Computed values

| Formula | Space group | Functional | Result |
|---|---|---|---|
| CuZnPu2O8 (copper zinc plutonium oxide) | Cmmm, No. 65 | r²SCAN+U | electrons per atom (filled shells, Cu 3d) 9.2; band centre from the valence band top (filled shells, Cu 3d) -2.00 eV; electrons per atom (filled shells, Zn 3d) 9.9; band centre from the valence band top (filled shells, Zn 3d) -5.02 eV; electrons per atom (filled shells, Pu 6d) 1.5; band centre from the valence band top (filled shells, Pu 6d) -3.91 eV |
| Eu2MnH6 (europium manganese hydride) | Fm-3m, No. 225 | DFT-r2SCAN | electrons per atom (filled shells, H 1s) 1.1; band centre from the valence band top (filled shells, H 1s) -4.68 eV |